Simulation summary

According to r2SCAN, Sr2IrPdN [P4/mmm] has a reflectivity at 450 nm of 52 %, a reflectivity at 550 nm of 48 %, a reflectivity at 633 nm of 49 % and a reflectivity at 650 nm of 50 %.
At the r2SCAN level, hexagonal Y3Mg3Rh2Ga [No. 189] shows a reflectivity at 450 nm of 59 %, a reflectivity at 550 nm of 59 %, a reflectivity at 633 nm of 58 % and a reflectivity at 650 nm of 59 %.
According to r2SCAN, monoclinic Zr2Au [No. 12] has a reflectivity at 450 nm of 53 %, a reflectivity at 550 nm of 54 %, a reflectivity at 633 nm of 57 % and a reflectivity at 650 nm of 58 %.
According to r2SCAN, V3W4Cr [P4/mmm] has a reflectivity at 450 nm of 55 %, a reflectivity at 550 nm of 57 %, a reflectivity at 633 nm of 57 % and a reflectivity at 650 nm of 57 %.
At the r2SCAN level, tetragonal La2Pt4Al3Ge [No. 115] shows a reflectivity at 450 nm of 50 %, a reflectivity at 550 nm of 50 %, a reflectivity at 633 nm of 57 % and a reflectivity at 650 nm of 59 %.
At the r2SCAN level, tetragonal Rh2GaSi [No. 123] shows a reflectivity at 450 nm of 49 %, a reflectivity at 550 nm of 48 %, a reflectivity at 633 nm of 52 % and a reflectivity at 650 nm of 53 %.
According to r2SCAN, Ca2RhSnGe [C2/m] has a reflectivity at 450 nm of 46 %, a reflectivity at 550 nm of 44 %, a reflectivity at 633 nm of 42 % and a reflectivity at 650 nm of 42 %.
At the r2SCAN+rVV10 level, hexagonal La2Fe2I [No. 194] shows a reflectivity at 450 nm of 44 %, a reflectivity at 550 nm of 49 %, a reflectivity at 633 nm of 50 % and a reflectivity at 650 nm of 50 %.
According to r2SCAN, rhombohedral CaCu3Se3 [No. 148] has a reflectivity at 450 nm of 21 %, a reflectivity at 550 nm of 16 %, a reflectivity at 633 nm of 15 % and a reflectivity at 650 nm of 15 %.
At the r2SCAN level, orthorhombic BaCuGa2Si [No. 44] shows a reflectivity at 450 nm of 55 %, a reflectivity at 550 nm of 55 %, a reflectivity at 633 nm of 49 % and a reflectivity at 650 nm of 48 %.
According to r2SCAN, orthorhombic CaNi4Ir [No. 65] has a reflectivity at 450 nm of 62 %, a reflectivity at 550 nm of 66 %, a reflectivity at 633 nm of 64 % and a reflectivity at 650 nm of 63 %.
At the r2SCAN level, trigonal LaZrNi2P2 [No. 164] shows a reflectivity at 450 nm of 41 %, a reflectivity at 550 nm of 41 %, a reflectivity at 633 nm of 40 % and a reflectivity at 650 nm of 39 %.
At the r2SCAN level, LiAu5 [Cmmm] shows a reflectivity at 450 nm of 46 %, a reflectivity at 550 nm of 67 %, a reflectivity at 633 nm of 80 % and a reflectivity at 650 nm of 81 %.
At the r2SCAN level, orthorhombic MgAgZn2 [No. 59] shows a reflectivity at 450 nm of 78 %, a reflectivity at 550 nm of 75 %, a reflectivity at 633 nm of 68 % and a reflectivity at 650 nm of 67 %.
According to r2SCAN, hexagonal Sr2Pd6P3 [No. 189] has a reflectivity at 450 nm of 50 %, a reflectivity at 550 nm of 51 %, a reflectivity at 633 nm of 50 % and a reflectivity at 650 nm of 51 %.
At the r2SCAN level, tetragonal Hf2Pt2Sn [No. 127] shows a reflectivity at 450 nm of 55 %, a reflectivity at 550 nm of 55 %, a reflectivity at 633 nm of 57 % and a reflectivity at 650 nm of 58 %.
According to r2SCAN, cubic Nb11W5 [No. 221] has a reflectivity at 450 nm of 55 %, a reflectivity at 550 nm of 56 %, a reflectivity at 633 nm of 57 % and a reflectivity at 650 nm of 58 %.
According to r2SCAN, monoclinic Sc2Al3Si2 [No. 12] has a reflectivity at 450 nm of 57 %, a reflectivity at 550 nm of 55 %, a reflectivity at 633 nm of 57 % and a reflectivity at 650 nm of 57 %.
According to r2SCAN, Sc4Ni3Cu [P4/mmm] has a reflectivity at 450 nm of 34 %, a reflectivity at 550 nm of 31 %, a reflectivity at 633 nm of 38 % and a reflectivity at 650 nm of 41 %.
According to r2SCAN, monoclinic Y5CuS4 [No. 12] has a reflectivity at 450 nm of 29 %, a reflectivity at 550 nm of 49 %, a reflectivity at 633 nm of 55 % and a reflectivity at 650 nm of 57 %.
According to r2SCAN, rhombohedral Ti2Cr3Si [No. 166] has a reflectivity at 450 nm of 55 %, a reflectivity at 550 nm of 62 %, a reflectivity at 633 nm of 61 % and a reflectivity at 650 nm of 62 %.
At the r2SCAN level, tetragonal LaYGe [No. 139] shows a reflectivity at 450 nm of 41 %, a reflectivity at 550 nm of 47 %, a reflectivity at 633 nm of 51 % and a reflectivity at 650 nm of 51 %.
At the r2SCAN level, hexagonal LuFe2 [No. 194] shows a reflectivity at 450 nm of 54 %, a reflectivity at 550 nm of 56 %, a reflectivity at 633 nm of 55 % and a reflectivity at 650 nm of 55 %.
According to r2SCAN, monoclinic PdAu8Zn2 [No. 12] has a reflectivity at 450 nm of 51 %, a reflectivity at 550 nm of 63 %, a reflectivity at 633 nm of 71 % and a reflectivity at 650 nm of 73 %.
According to r2SCAN, monoclinic Sr2Pt2Sn3 [No. 12] has a reflectivity at 450 nm of 51 %, a reflectivity at 550 nm of 55 %, a reflectivity at 633 nm of 55 % and a reflectivity at 650 nm of 55 %.
At the r2SCAN level, cubic Ti6InSb [No. 200] shows a reflectivity at 450 nm of 53 %, a reflectivity at 550 nm of 56 %, a reflectivity at 633 nm of 55 % and a reflectivity at 650 nm of 55 %.
According to r2SCAN, tetragonal Pd6InSb [No. 123] has a reflectivity at 450 nm of 63 %, a reflectivity at 550 nm of 66 %, a reflectivity at 633 nm of 67 % and a reflectivity at 650 nm of 67 %.
At the r2SCAN level, tetragonal ScHf2P2 [No. 127] shows a reflectivity at 450 nm of 45 %, a reflectivity at 550 nm of 48 %, a reflectivity at 633 nm of 49 % and a reflectivity at 650 nm of 49 %.
At the r2SCAN level, cubic NbFe4Ga [No. 216] shows a reflectivity at 450 nm of 54 %, a reflectivity at 550 nm of 58 %, a reflectivity at 633 nm of 54 % and a reflectivity at 650 nm of 55 %.
At the r2SCAN level, orthorhombic CaAg2Al5 [No. 71] shows a reflectivity at 450 nm of 68 %, a reflectivity at 550 nm of 64 %, a reflectivity at 633 nm of 61 % and a reflectivity at 650 nm of 61 %.
According to r2SCAN, inverse Heusler Fe2CoGa has a reflectivity at 450 nm of 55 %, a reflectivity at 550 nm of 61 %, a reflectivity at 633 nm of 59 % and a reflectivity at 650 nm of 59 %.
According to r2SCAN, orthorhombic Nb4RuIr3 [No. 47] has a reflectivity at 450 nm of 62 %, a reflectivity at 550 nm of 60 %, a reflectivity at 633 nm of 54 % and a reflectivity at 650 nm of 53 %.